Calculated properties

Calculations on K on Ba's site in BaPd(SO4)2 (space group C2/m) with r2SCAN with HSE06 band edges (remark: further charges may be stable) yield an acceptor ionization energy (0/−) of 1.37 eV and an acceptor level (0/−) below E_c of 1.96 eV.
With r2SCAN+rVV10 with HSE06 band edges, we obtain for a vacancy on the Se sublattice (V_Se) in Cu2CdGeTe2Se2 (space group C2) (in the growth that favours it most) (remark: further charges may be stable) a ΔH_f (E_F = E_VBM + E_g/2) of 1.53 eV.
Calculations on a LaIrIn2(100) slab (space group Cmcm) (top layer LaIrIn2, then LaIrIn2) with r²SCAN yield an E_surf of 1.10 J m⁻².
With r²SCAN, we obtain for a Pr5Ni6In11(010) slab (space group Cmmm) (top layer 2 Ni, then 2 In and, on the other side, top layer Ni, then PrIn5) a γ_avg of 1.14 J m⁻² and a directionally averaged mean tensile surface stress f of 1.0 N/m.
With HSE, we obtain for ThPo2 (space group P-3m1) a calculated monolayer band gap of 1.80 eV.
With r2SCAN with HSE06 band edges, we obtain for N on O's site in ZnSn2O5 (space group Cmcm) (site 4c at 0 0.78 0.25) a number of unpaired spins in charge state +1 of 0.00, a number of unpaired spins in charge state 0 of 1 and a number of unpaired spins in charge state -1 of 0.00.
With HSE, we obtain for a substitutional Nb impurity at the Hf site (Nb_Hf) in Na2HfSi2O7 (space group P-1) a donor level (+/0) above E_v of 3.80 eV, a donor ionization energy (+/0) of 2.68 eV, an acceptor ionization energy (0/−) of 5.27 eV and an acceptor level (0/−) below E_c of 1.21 eV.
With r2SCAN with HSE06 band edges, we obtain for antisite Ca on the Sn sublattice (Ca_Sn) in Ca2SnO4 (space group Imma) (remark: further charges may be stable) a zero-phonon line for electron capture in charge state -1 of 2.00 eV, a Franck–Condon shift for electron capture at charge -1 of 0.97 eV, a mean phonon energy of the q → q − 1 electron-capture transition with q = -1 of 49 meV, a Huang–Rhys factor S (lower bound, electron capture, q = -1) of 19.9, a classical barrier for nonradiative electron capture in the -1 charge state of 0.27 eV and a luminescence band maximum for radiative capture of an electron by the defect with charge -1 of 1.03 eV.
With r2SCAN+rVV10 with HSE06 band edges, we obtain for a substitutional Zr impurity at the Tb site (Zr_Tb) in BaTb2S4 (space group Pnma) (site 4c at 0.08 0.25 0.9) (remark: further charges may be stable) a zero-phonon line for hole capture in charge state 0 of 2.28 eV, a d_FC (hole capture, initial charge state 0) of 0.34 eV, an average vibrational quantum for hole capture by a center of charge 0 of 33 meV, a S (Huang–Rhys, lower bound) for h⁺ capture at q = 0 of 10.3, a crossing-point barrier for nonradiative multiphonon hole capture by the center in charge state 0 of 2.74 eV and a peak photon energy emitted if hole capture by the 0 charge state is radiative of 1.93 eV.
Calculations on a half-Heusler VRuSb(110) slab (top layer VRuSb, then VRuSb) with r²SCAN yield a filled surface-state position with respect to the VB maximum of 0.10 eV, an empty surface state depth below E_C of 0.16 eV and an isotropic part of the surface stress tensor (positive for tension) of 2.2 N/m.
Calculations on a substitutional Se impurity at the P site (Se_P) in alpha-ZnP2 (space group P43212) (site 8b at 0.01 0.02 0.37, in the growth that favours it most) with r2SCAN with HSE06 band edges yield a ΔH_f (E_F = E_VBM + E_g/2) of 1.35 eV.
With r²SCAN, we obtain for a Cs3Yb(SO4)3(010) slab (space group Cc) (top layer CsO, then Cs) a filled surface-state position with respect to the VB maximum of 0.12 eV and an isotropic part of the surface stress tensor (positive for tension) of 0.1 N/m.